Simulation summary

crystal  space group  case  functional  remark  result  measured
InGa6P3As4  P1  neutral P-on-As antisite (site 4 of 4), 28-atom cell  HSE06  -  theoretical maximum bandgap in the neighbourhood of the Fermi energy 1.619 eV; theoretical occupied-unoccupied gap 1.619 eV  -
zinc-blende GaP  F-43m  Zr substituting for Ga, 1 in 16  r2SCANh  -  theoretical maximum bandgap in the neighbourhood of the Fermi energy 1.440 eV; theoretical occupied-unoccupied gap 0.000 eV; net spin magnetisation per cell 1 μB; largest on-site spin moment 0.414 μB  GaP (F-43m): band gap 2.2 eV (p-type)
monoclinic LiAuP$_2$  Cc  substitutional copper impurity at the gold site (CuAu), 1 in 10  AM05  -  theoretical maximum bandgap in the neighbourhood of the Fermi energy 0.203 eV; theoretical occupied-unoccupied gap 0.203 eV  -
Mg3CdZn2Se6  Cm  -  PBEsol0  -  theoretical maximum bandgap in the neighbourhood of the Fermi energy 3.204 eV; theoretical occupied-unoccupied gap 3.204 eV  -
MgZnO2  C222  Al substituting for Zn (site 2 of 2), 1 in 12  r2SCAN+D3(BJ)-ATM  -  theoretical maximum bandgap in the neighbourhood of the Fermi energy 2.534 eV; theoretical occupied-unoccupied gap 0.000 eV  Mg0.5Zn0.5O (alloy): band gap 4.5 eV (film)
monoclinic SrSc$_2$Te$_4$  P2$_1$/m  substitutional barium impurity at the strontium site (BaSr), 1 in 4  r2SCAN  -  theoretical maximum bandgap in the neighbourhood of the Fermi energy 0.431 eV; theoretical occupied-unoccupied gap 0.431 eV  -
orthorhombic OsGa$_2$  Fddd  neutral gallium vacancy (VGa), 36-atom cell  r2SCAN  -  theoretical maximum bandgap in the neighbourhood of the Fermi energy 0.623 eV; theoretical occupied-unoccupied gap 0.000 eV  -
monoclinic Cs$_4$AuCuAs$_2$  C2/m  -  CAM-B3LYP  -  theoretical maximum bandgap in the neighbourhood of the Fermi energy 4.184 eV; theoretical occupied-unoccupied gap 4.184 eV  -
MgCu2SiS2Se2  Fmm2  Ga substituting for Si, 1 in 4  r2SCAN  -  theoretical maximum bandgap in the neighbourhood of the Fermi energy 1.629 eV; theoretical occupied-unoccupied gap 0.000 eV  -
Na2CdSiSe4  I-42m  -  DSH  -  theoretical maximum bandgap in the neighbourhood of the Fermi energy 3.304 eV; theoretical occupied-unoccupied gap 3.304 eV  -
tetragonal Li$_2$CaHfF$_8$  I$\bar{4}$  substitutional selenium impurity at the fluorine site (SeF) (next to 1 Hf and 1 Li), 1 in 32  PBE0  -  theoretical maximum bandgap in the neighbourhood of the Fermi energy 3.253 eV; theoretical occupied-unoccupied gap 2.924 eV; net spin magnetisation per cell 1 μB; largest on-site spin moment 0.546 μB  -
triclinic AgSe$_2$O$_5$  P$\bar{1}$  substitutional copper impurity at the silver site (CuAg), 1 in 4  HISS  doubtful  theoretical maximum bandgap in the neighbourhood of the Fermi energy 2.292 eV  -